First-principles data

When PtCuAgAu (space group No. 99) is calculated with r2SCAN, the distance between the nearest platinum and copper atoms is 2.60 Å, the distance between the nearest copper and gold atoms is 2.69 Å and the nearest-neighbour Ag–Ag distance is 2.83 Å.

When V3Cr2Ni (space group No. 123) is calculated with r2SCAN, the distance between the nearest vanadium and chromium atoms is 2.52 Å and the distance between the nearest vanadium and nickel atoms is 2.53 Å.

We ran r2SCAN on Li2CaNiH8 (space group No. 164) and found that its distance between the nearest nickel and hydrogen atoms is 1.48 Å, its distance between the nearest lithium and hydrogen atoms is 1.82 Å and its distance between the nearest calcium and hydrogen atoms is 2.53 Å.

When C7H6ClNO2 (space group No. 2) is calculated with r2SCAN+rVV10, the distance between the nearest carbon and hydrogen atoms is 1.08 Å, the distance between the nearest carbon and oxygen atoms is 1.22 Å, the distance between the nearest carbon and nitrogen atoms is 1.32 Å, the nearest-neighbour C–C distance is 1.38 Å and the distance between the nearest carbon and chlorine atoms is 1.74 Å.

When TiWSi (space group No. 62) is calculated with r2SCAN, the distance between the nearest tungsten and silicon atoms is 2.48 Å and the distance between the nearest titanium and silicon atoms is 2.60 Å.

When C12H12FN5O3 (space group No. 2) is calculated with r2SCAN+rVV10, the distance between the nearest hydrogen and oxygen atoms is 0.97 Å, the distance between the nearest hydrogen and nitrogen atoms is 1.02 Å, the distance between the nearest carbon and hydrogen atoms is 1.08 Å, the distance between the nearest carbon and oxygen atoms is 1.26 Å, the distance between the nearest carbon and nitrogen atoms is 1.31 Å and the distance between the nearest carbon and fluorine atoms is 1.35 Å.

When CuPtS2 (space group No. 53) is calculated with r2SCAN, the distance between the nearest copper and sulfur atoms is 2.29 Å and the distance between the nearest platinum and sulfur atoms is 2.32 Å.

We ran r2SCAN+rVV10 on C9H5ClCrO3 (space group P212121) and found that its distance between the nearest hydrogen and carbon atoms is 1.08 Å, its distance between the nearest carbon and oxygen atoms is 1.16 Å, its nearest-neighbour C–C distance is 1.41 Å, its distance between the nearest carbon and chlorine atoms is 1.73 Å and its distance between the nearest chromium and carbon atoms is 1.81 Å.

We ran r2SCAN on PuPd2PH (space group Cmcm) and found that its distance between the nearest palladium and hydrogen atoms is 1.77 Å, its distance between the nearest palladium and phosphorus atoms is 2.51 Å and its distance between the nearest plutonium and hydrogen atoms is 2.74 Å.

We ran r2SCAN on ScRhSn (space group P63/mmc) and found that its distance between the nearest rhodium and tin atoms is 2.65 Å and its nearest-neighbour Sc–Sc distance is 3.03 Å.

When ordered CrSe0.5S1.5 (space group No. 156) is calculated with r2SCAN+rVV10, the distance between the nearest chromium and sulfur atoms is 2.31 Å and the distance between the nearest chromium and selenium atoms is 2.45 Å.

We ran r2SCAN on wittichenite-type Cu3SbS3 and found that its distance between the nearest copper and sulfur atoms is 2.23 Å and its distance between the nearest antimony and sulfur atoms is 2.48 Å.